C2H4/IrSi(011), Si-terminated, axes b < a < c by optB88-vdW//rev-vdW-DF2 (remark: the same calculation in rev-vdW-DF2 missed its lab check on binding energies) -> harmonic free energy of adsorption at 10 Pa (200 °C) 0.19 eV, harmonic free energy of adsorption at 10 Pa (300 °C) 0.45 eV, harmonic free energy of adsorption at 10 Pa (400 °C) 0.70 eV
CH3NCCH2 adsorbed on the Al/Sc termination of Al3Sc(111) by r2SCAN+rVV10//rev-vdW-DF2 (remark: the same calculation in rev-vdW-DF2 missed its lab check on binding energies) -> harmonic free energy of adsorption at 10 Pa (200 °C) -1.28 eV, harmonic free energy of adsorption at 10 Pa (300 °C) -0.99 eV, harmonic free energy of adsorption at 10 Pa (400 °C) -0.70 eV
Ir(Me-amd)(CO)2 adsorbed on Ir(111), Me-amd: N,N'-dimethylacetamidinate by RPBE//rev-vdW-DF2 (remark: the same calculation in rev-vdW-DF2 missed its lab check on binding energies) -> harmonic free energy of adsorption at 10 Pa (200 °C) 0.02 eV, harmonic free energy of adsorption at 10 Pa (300 °C) 0.33 eV, harmonic free energy of adsorption at 10 Pa (400 °C) 0.63 eV
CH3CH2C(O)CHCHCCH on Mo(110) by RPBE//rev-vdW-DF2 (remark: the same calculation in rev-vdW-DF2 missed its lab check on binding energies) -> harmonic free energy of adsorption at 10 Pa (200 °C) -2.56 eV, harmonic free energy of adsorption at 10 Pa (300 °C) -2.21 eV, harmonic free energy of adsorption at 10 Pa (400 °C) -1.87 eV
SiO on Rh(111) by RPBE//rev-vdW-DF2 (remark: the same calculation in rev-vdW-DF2 missed its lab check on binding energies) -> harmonic free energy of adsorption at 10 Pa (200 °C) -1.31 eV, harmonic free energy of adsorption at 10 Pa (300 °C) -1.08 eV, harmonic free energy of adsorption at 10 Pa (400 °C) -0.85 eV
CpH adsorbed on Si-terminated TaSi2(10-12) by r2SCAN+rVV10//rev-vdW-DF2 (remark: the same calculation in rev-vdW-DF2 missed its lab check on binding energies) -> harmonic free energy of adsorption at 10 Pa (200 °C) -0.10 eV, harmonic free energy of adsorption at 10 Pa (300 °C) 0.19 eV, harmonic free energy of adsorption at 10 Pa (400 °C) 0.47 eV
CH4 adsorbate on γ-phase TiAl(110) with Al termination by r2SCAN+rVV10//rev-vdW-DF2 (remark: the same calculation in rev-vdW-DF2 missed its lab check on binding energies; the slab's lower magnetic state isn't used) -> harmonic free energy of adsorption at 10 Pa (200 °C) 0.68 eV, harmonic free energy of adsorption at 10 Pa (300 °C) 0.83 eV, harmonic free energy of adsorption at 10 Pa (400 °C) 0.98 eV
AlClI2(ads) on Al3Ta(110) with Al termination by r2SCAN+rVV10//rev-vdW-DF2 (remark: the same calculation in rev-vdW-DF2 missed its lab check on binding energies) -> harmonic free energy of adsorption at 10 Pa (200 °C) -1.29 eV, harmonic free energy of adsorption at 10 Pa (300 °C) -1.02 eV, harmonic free energy of adsorption at 10 Pa (400 °C) -0.75 eV
surface-bound MoO2 on (001)-oriented, Mo/N-terminated beta-phase Mo2N by optB88-vdW//rev-vdW-DF2 (remark: the same calculation in rev-vdW-DF2 missed its lab check on binding energies) -> harmonic free energy of adsorption at 10 Pa (200 °C) -4.79 eV, harmonic free energy of adsorption at 10 Pa (300 °C) -4.49 eV, harmonic free energy of adsorption at 10 Pa (400 °C) -4.20 eV
Al(C2H5)2F(ads) on Al3Ti(110) with Al termination by r2SCAN+rVV10//rev-vdW-DF2 (remark: the same calculation in rev-vdW-DF2 missed its lab check on binding energies; some starts fell apart, so it may be short-lived) -> harmonic free energy of adsorption at 10 Pa (200 °C) -0.16 eV, harmonic free energy of adsorption at 10 Pa (300 °C) 0.12 eV, harmonic free energy of adsorption at 10 Pa (400 °C) 0.39 eV
CH2NH adsorbed on Si-terminated TiSi(210) (axes b < c < a) by RPBE//rev-vdW-DF2 (remark: the same calculation in rev-vdW-DF2 missed its lab check on binding energies) -> harmonic free energy of adsorption at 10 Pa (200 °C) 0.57 eV, harmonic free energy of adsorption at 10 Pa (300 °C) 0.85 eV, harmonic free energy of adsorption at 10 Pa (400 °C) 1.12 eV
atomic Cl adsorbed on Si-terminated tetragonal WSi2(112) by RPBE//rev-vdW-DF2 (remark: the same calculation in rev-vdW-DF2 missed its lab check on binding energies) -> harmonic free energy of adsorption at 10 Pa (200 °C) -2.51 eV, harmonic free energy of adsorption at 10 Pa (300 °C) -2.31 eV, harmonic free energy of adsorption at 10 Pa (400 °C) -2.11 eV
SiH3I(ads) on Mo3Si(110) with Si termination by optB88-vdW//rev-vdW-DF2 (remark: the same calculation in rev-vdW-DF2 missed its lab check on binding energies; some starts fell apart, so it may be short-lived) -> harmonic free energy of adsorption at 10 Pa (200 °C) -0.30 eV, harmonic free energy of adsorption at 10 Pa (300 °C) -0.04 eV, harmonic free energy of adsorption at 10 Pa (400 °C) 0.22 eV
CH3CH(CH3)CH3 on the Al-terminated (001) surface of θ-phase CuAl2 by r2SCAN+rVV10//rev-vdW-DF2 (remark: the same calculation in rev-vdW-DF2 missed its lab check on binding energies) -> harmonic free energy of adsorption at 10 Pa (200 °C) 0.75 eV, harmonic free energy of adsorption at 10 Pa (300 °C) 0.96 eV, harmonic free energy of adsorption at 10 Pa (400 °C) 1.17 eV
AlH2(hfac)* on Ru(0001), hfac: hexafluoroacetylacetonate by r2SCAN+rVV10//rev-vdW-DF2 (remark: the same calculation in rev-vdW-DF2 missed its lab check on binding energies; some starts fell apart, so it may be short-lived) -> harmonic free energy of adsorption at 10 Pa (200 °C) -3.08 eV, harmonic free energy of adsorption at 10 Pa (300 °C) -2.77 eV, harmonic free energy of adsorption at 10 Pa (400 °C) -2.46 eV
Zn(Me-amd)(C2H5) adsorbed on Ni(111), Me-amd: N,N'-dimethylacetamidinate by rev-vdW-DF2 (remark: this method missed its lab check on binding energies; some starts fell apart, so it may be short-lived) -> harmonic free energy of adsorption at 10 Pa (200 °C) -0.89 eV, harmonic free energy of adsorption at 10 Pa (300 °C) -0.55 eV, harmonic free energy of adsorption at 10 Pa (400 °C) -0.21 eV
SiI2/PtSi(011), Si-terminated, axes b < a < c by r2SCAN+rVV10//rev-vdW-DF2 (remark: the same calculation in rev-vdW-DF2 missed its lab check on binding energies) -> harmonic free energy of adsorption at 10 Pa (200 °C) -1.24 eV, harmonic free energy of adsorption at 10 Pa (300 °C) -0.96 eV, harmonic free energy of adsorption at 10 Pa (400 °C) -0.70 eV
CH2NH(ads) on the mixed Sc–Si termination of ScSi(010) (unit cell edges c < a < b) by rev-vdW-DF2 (remark: this method missed its lab check on binding energies) -> harmonic free energy of adsorption at 10 Pa (200 °C) -0.55 eV, harmonic free energy of adsorption at 10 Pa (300 °C) -0.30 eV, harmonic free energy of adsorption at 10 Pa (400 °C) -0.05 eV
Hacac adsorbed on Al/Co-terminated CoAl(110), Hacac: acetylacetone (enol) by optB88-vdW//rev-vdW-DF2 (remark: the same calculation in rev-vdW-DF2 missed its lab check on binding energies) -> harmonic free energy of adsorption at 10 Pa (200 °C) 0.03 eV, harmonic free energy of adsorption at 10 Pa (300 °C) 0.35 eV, harmonic free energy of adsorption at 10 Pa (400 °C) 0.67 eV
surface-bound F atom on Al-terminated RuAl(100) by optB88-vdW//rev-vdW-DF2 (remark: the same calculation in rev-vdW-DF2 missed its lab check on binding energies) -> harmonic free energy of adsorption at 10 Pa (200 °C) -4.97 eV, harmonic free energy of adsorption at 10 Pa (300 °C) -4.77 eV, harmonic free energy of adsorption at 10 Pa (400 °C) -4.56 eV
BI3 on Cu(111) by rev-vdW-DF2 (remark: this method missed its lab check on binding energies; some starts fell apart, so it may be short-lived) -> harmonic free energy of adsorption at 10 Pa (200 °C) -0.66 eV, harmonic free energy of adsorption at 10 Pa (300 °C) -0.41 eV, harmonic free energy of adsorption at 10 Pa (400 °C) -0.17 eV
HBr on (131)-oriented C54 TiSi2 with a mixed Si/Ti terminating layer (crystal axes chosen so that a < b < c) by r2SCAN+rVV10//rev-vdW-DF2 (remark: the same calculation in rev-vdW-DF2 missed its lab check on binding energies; some starts fell apart, so it may be short-lived) -> harmonic free energy of adsorption at 10 Pa (200 °C) 0.81 eV, harmonic free energy of adsorption at 10 Pa (300 °C) 1.02 eV, harmonic free energy of adsorption at 10 Pa (400 °C) 1.22 eV
CoCl2 adsorbed on the Co/Si termination of CoSi2(110) by r2SCAN+rVV10//rev-vdW-DF2 (remark: the same calculation in rev-vdW-DF2 missed its lab check on binding energies) -> harmonic free energy of adsorption at 10 Pa (200 °C) -1.56 eV, harmonic free energy of adsorption at 10 Pa (300 °C) -1.28 eV, harmonic free energy of adsorption at 10 Pa (400 °C) -1.00 eV
C2H2 adsorbate on Si-terminated RhSi(011) with the MnP structure (lattice axes b < a < c) by r2SCAN+rVV10//rev-vdW-DF2 (remark: the same calculation in rev-vdW-DF2 missed its lab check on binding energies) -> harmonic free energy of adsorption at 10 Pa (200 °C) -1.10 eV, harmonic free energy of adsorption at 10 Pa (300 °C) -0.84 eV, harmonic free energy of adsorption at 10 Pa (400 °C) -0.58 eV